{"formula": "Cd4Mg3S6Se", "sg": "R3m", "xc": "HSE06 hybrid DFT", "formation enthalpy [eV per atom]": -1.07}